Calculated properties

At the MACE-MPA-0 (machine-learned potential) level, intermetallic Hf₃Zn₂In (P4/mmm) shows a volume of 19.2 Å³/atom.